Cs3MnI5 in I4/mcm, no. 140, point defect I_{i} (q = 0), 36 atoms per supercell by optPBE-vdW → calculated largest spacing between adjacent energy levels near the Fermi level 0.791 eV, calculated ε(lowest unoccupied) − ε(highest occupied) 0.728 eV
ScNi5 in P6/mmm, no. 191 by vdW-DF-cx → density of states within about 0.4 eV of the Fermi energy 1.201 states/eV per atom, spin polarization near the Fermi level -21.40 %, maximum spin magnetic moment on a single atom 0.304 μB
In2GaSb3 in P21 by DFT-r2SCAN → unit-cell edge length a 4.513 Å, b 7.455 Å, c-axis lattice parameter 11.97 Å
chalcopyrite CuBSe2, point defect Ge_{Cu}, substituted fraction x = 1/10 by DFT (LDA) (remark: doubtful: it includes the strain energy of another functional's geometry) → substitution energy E_sub 3.14 eV
La3Pd4Zn4 in C2/m, no. 12, point defect Pt_{Pd} (next to 3 La and 6 Zn), substituted fraction x = 1/12 by r2SCAN+SOC → density of states within about 0.4 eV of the Fermi energy 0.519 states/eV per atom
Au2ZnAl2 in Pmmn, (010) surface, 6.5 Å film by SOGGA → vacuum work function 4.48 eV
Rh3CuZn2 in Cmmm, no. 65 by PET-OMat-S (machine-learned potential) (remark: without LO-TO splitting) → highest optical phonon frequency at Γ 238 cm-1
Sc4Pt2CuZn in R-3m, no. 166, (11-20) surface plane, d_slab = 9.2 Å by MACE-MPA-0 (machine-learned potential) → surface energy 1.06 J/m2